Computed values

* unsupported (001) nanosheet comprising 6 cationic layers of orthorhombic Pca21-ZrO₂, polar axis: c, cell: 1x2 (53 Å²), adsorbates per cell: 2 each of OH⁻ (positive face) and H⁺ (negative face), dopants per cell: 1 Ba on Zr sites (middle layers), O vacancies per cell: 1: r²SCAN+rVV10 (remark: not checked against measurements) solution energy (taking up rock-salt BaO and giving off monoclinic ZrO2) 0.462 eV per Ba
* substrate-free Hf₀.₅Zr₀.₅O₂ film 6 cation layers thick, cut parallel to the (001) plane of the monoclinic P21/c crystal, Hf and Zr in alternate planes, 2×1 cell, bare, doped with 1 Ba for Hf and 1 O vacancy per 53 Å² cell, dopants in the middle layers: PBEsol on r²SCAN+rVV10 geometries (remark: not checked against measurements) solution energy (taking up rock-salt BaO and giving off monoclinic HfO2) 1.356 eV per Ba